Calculated properties

SnO2 (P42/mnm) with Ti on 3.12% of the Sn sites (8.6×10²⁰ cm⁻³) (periodic array of neutral dopants, at the undoped r2SCAN lattice, no spin-orbit coupling) was studied in LAK on r²SCAN geometries (remark: not checked against measurements), where its mean energy of the lowest Ti d level in the conduction band (above the valence band edge) equals 3.11 eV, its bottom of the lowest Ti d level in the conduction band (above the valence band edge) equals 3.07 eV, its top of the lowest Ti d level in the conduction band (above the valence band edge) equals 3.13 eV, its filling of the lowest Ti d level in the conduction band equals 0.0 % and its share on Ti of the lowest Ti d level in the conduction band equals 83 %.